Simulation summary

Formula	Symmetry	Theory	Result
Y2Pt3Cu	R-3m	GGA-PBEsol	elastic constant C33 284.2 GPa; elastic constant C44 54.40 GPa; Drude plasma energy (mean over directions) 3.952 eV; Drude plasma energy (in the basal plane) 3.492 eV; Drude plasma energy (along c) 4.739 eV; resistivity times mean free path, ρλ (mean over directions) 14.20 10⁻¹⁶ Ω m²
Fe7Ga	I4/mmm	GGA-PBEsol	volume 11.2 Å³/atom